Task: estimate the rev-vdW-DF2 result for the reaction Ta(NH3)(Cp)* → Ta(NH3)* + (Cp)* on N-terminated ε-TaN(10-11) (remark: the barrier may be far too high, as the path may not begin at the reactant's lowest pose; DFT didn't follow the whole path).
Answer: stretched Ta-C bond length in the TS geometry (bond breaking) 3.30 Å, rigid-slab imaginary frequency at the first-order saddle point, given as a positive number 25 cm^-1, transition-state net Bader charge of the adsorbate 0.51 e and ZPE(TS) − ZPE(reactant state) 0.02 eV